Calculated properties

Al4PtNi (Cmmm); MVS; theoretical bandgap 0.00 eV
BaRhIrSi2 (No. 119); DFT-r2SCAN; theoretical bandgap 0.00 eV
TiPtAg (No. 107); DFT-PBEsol; theoretical bandgap 0.00 eV
Fe2Si (No. 164), [0001]–[11-20] shear strain: +2.25%; HSE12s; theoretical bandgap 0.00 eV